| formula | space group | system | method | formation enthalpy [eV] |
|---|---|---|---|---|
| TiZrBa$_{2}$O$_{6}$ | Fm$\bar{3}$m, No. 225 | point defect V$_\text{Zr}$ (q = 0), 40-atom supercell, elemental reference states | r2SCAN meta-GGA | 16.56 |